## brookite (titanium dioxide), (021)-oriented surface, 2 O termination above Ti2O
r2SCAN results
filled surface-state level above Ev: 0.18 eV
average surface stress (fxx + fyy)/2 (positive in tension): -0.2 N/m